Calculated properties

- a shorted capacitor of polar (Pca21) Hf0.5Zr0.5O2 (001) between Ti-ended TiN(111) electrodes, 8 cation planes thick, ordered alloy, rock-salt TiN strained to fit the film, single domain, polarization counted from cubic fluorite, with Si in place of all the outermost cations at its top interface: TASK on r²SCAN+rVV10 geometries (remark: not checked against measurements; an interface reacted) difference between the polarities in the two interfaces' mean electron barrier (polarized up minus down) -0.32 eV
- MFM capacitor at V = 0 (film: Pca21 HfO2 (001), both electrodes: Mo (110)), 8 cation planes thick, bcc Mo strained to fit the film, abrupt single-domain model, polarization counted from cubic fluorite, with 1 O removed for each outermost cation at its top interface: LDA on r²SCAN+rVV10 geometries (remark: not checked against measurements) difference between the polarities in the two interfaces' mean electron barrier (polarized up minus down) -0.73 eV
- MFM capacitor at V = 0 (film: Pca21 ZrO2 (001), both electrodes: W (110)), 8 cation planes thick, bcc W strained to fit the film, abrupt single-domain model, polarization counted from cubic fluorite, with 1/2 O added for each outermost cation at its top interface: LDA on r²SCAN+rVV10 geometries (remark: not checked against measurements) difference between the polarities in the two interfaces' mean electron barrier (polarized up minus down) -0.28 eV, energy difference between the polarities (polarized up minus down) -0.08 J/m²
- short-circuited TiN(111)/AlN(0001)/TiN(111) capacitor with a wurtzite film and Ti-terminated electrodes, 8 cation planes thick, rock-salt TiN strained to fit the film, abrupt single-domain model, with 1/3 N removed for each outermost cation at its top interface: TASK on r²SCAN+rVV10 geometries (remark: not checked against measurements; sensitive to spin) difference between the polarities in the two interfaces' mean electron barrier (polarized up minus down) 0.13 eV
- a shorted capacitor of polar (Pca21) Hf0.5Zr0.5O2 (001) between W(110) electrodes, 8 cation planes thick, ordered alloy, bcc W strained to fit the film, single domain, polarization counted from cubic fluorite, with Ga in place of all the outermost cations and 1/2 O removed for each outermost cation at its top interface: RPBE on r²SCAN+rVV10 geometries (remark: not checked against measurements; an interface reacted) difference between the polarities in the two interfaces' mean electron barrier (polarized up minus down) -0.69 eV, energy difference between the polarities (polarized up minus down) -1.05 J/m²
- MFM capacitor at V = 0 (film: Pca21 Hf0.5Zr0.5O2 (111), both electrodes: Ru (0001)), 6 cation planes thick, ordered alloy, hcp Ru strained to fit the film, abrupt single-domain model, polarization counted from cubic fluorite, with Zn in place of all the outermost cations and 1 O removed for each outermost cation at its top interface: r²SCAN+rVV10 (remark: not checked against measurements) difference between the polarities in the two interfaces' mean electron barrier (polarized up minus down) -0.24 eV, energy difference between the polarities (polarized up minus down) -0.40 J/m², voltage on the top electrode that makes both polarities equally stable (to first order) 0.64 V
- RuAl(001)/PbTiO3(001)/RuAl(001) capacitor (P4mm film, Ru-terminated electrodes) under short-circuit boundary conditions, TiO2-terminated bottom, PbO-terminated top, 16 cation monolayers, CsCl-prototype RuAl electrodes strained to match the film, abrupt single-domain supercell: RPBE on r²SCAN+rVV10 geometries (remark: not checked against measurements; the electrode is strained by up to 8.0%; carriers spilled into the film in r2SCAN+rVV10, so barriers and fields reflect a pinned band edge, not the interface) difference between the polarities in the two interfaces' mean electron barrier (polarized up minus down) 0.49 eV
- a shorted capacitor of polar (Pca21) ZrO2 (001) between Mo(110) electrodes, 8 cation planes thick, bcc Mo strained to fit the film, abrupt single-domain model, polarization counted from cubic fluorite, with 1 O removed for each outermost cation at its top interface: r²SCAN+rVV10 (remark: not checked against measurements) difference between the polarities in the two interfaces' mean electron barrier (polarized up minus down) -0.44 eV, voltage on the top electrode that makes both polarities equally stable (to first order) -0.28 V
- shorted metal-ferroelectric-metal structure of Pca2_1 HfO2(001) with Ti-terminated TiN(111) as top and bottom electrodes, 8 cation planes thick, rock-salt TiN strained to fit the film, abrupt single-domain model, polarization counted from cubic fluorite, with 1/2 O removed and 1/2 N added for each outermost cation at its top interface: TASK on r²SCAN+rVV10 geometries (remark: not checked against measurements; a band edge is near the Fermi level in r2SCAN+rVV10, so carriers may spill into the film; electrons in the film probably pin an interface's barrier) difference between the polarities in the two interfaces' mean electron barrier (polarized up minus down) -0.97 eV
- shorted metal-ferroelectric-metal structure of Pca2_1 Hf0.5Zr0.5O2(001) with Ta-terminated TaN(111) as top and bottom electrodes, 8 cation planes thick, ordered alloy, rock-salt TaN strained to fit the film, abrupt single-domain model, polarization counted from cubic fluorite, with 1/2 O added and 1/2 H added for each outermost cation at its top interface: RPBE on r²SCAN+rVV10 geometries (remark: not checked against measurements; an electrode reconstructed; a band edge may be pinned at the Fermi level) difference between the polarities in the two interfaces' mean electron barrier (polarized up minus down) 0.11 eV
- shorted metal-ferroelectric-metal structure of Pca2_1 ZrO2(001) with Ti-terminated TiN(111) as top and bottom electrodes, 8 cation planes thick, rock-salt TiN strained to fit the film, abrupt single-domain model, polarization counted from cubic fluorite, with 1/2 O removed and 1/2 F added for each outermost cation at its top interface: r²SCAN+rVV10 (remark: not checked against measurements; a band edge is near the Fermi level in r2SCAN+rVV10, so carriers may spill into the film; electrons in the film probably pin an interface's barrier) difference between the polarities in the two interfaces' mean electron barrier (polarized up minus down) 0.27 eV